DFT results

With HSE06 ΔSCF on r²SCAN geometries, we obtain for an O atom (of a hydroxyl; neighbours Ga at 1.87 Å (which has 4 O), Ga at 1.96 Å (6 O); H at 0.976 Å; 0.98 Å from the defect) at interstitial H (charge +1; as a hydroxyl; nearest metals Ga at 2.4 Å, Ga at 2.5 Å, In at 3.0 Å, Ga at 3.2 Å and Ga at 3.3 Å) in amorphous In-Ga mixed oxide with a molar In-to-Ga ratio of 1:2 (remark: a learned potential made the glass; includes a lasting rearrangement of the glass; without the cell's charged background, about 0.2 eV higher per unit of positive charge) a ΔEB(O 1s) with respect to the pristine-film O average of 1.58 eV.
With r²SCAN ΔSCF on r²SCAN+rVV10 geometries, we obtain for an O atom (in C11H18OTi; bonded to C and Ti) of the adsorbed product of the step O-H* + O-Ti(C5Me5)(OMe)2* → (O)2Ti(C5Me5)(OMe)* + MeOH (earlier: Ti(C5Me5)(OMe)3 binds at O-H and loses OMe as MeOH) on hydroxylated anatase TiO2(001), with 4.7 terminal OH per nm² (coverage 0.78 per nm²) (remark: not checked against measurements; the real surface's full reconstruction is left out; the product may have lower forms) a core-level O 1s binding-energy shift (relative to O bonded to C and Ti in gaseous Ti(C5Me5)(OMe)3) of 0.61 eV, an initial-state part of the O 1s shift (relative to O bonded to C and Ti in gaseous Ti(C5Me5)(OMe)3) of 1.85 eV and a final-state (screening) part of the O 1s shift (relative to O bonded to C and Ti in gaseous Ti(C5Me5)(OMe)3) of -1.24 eV.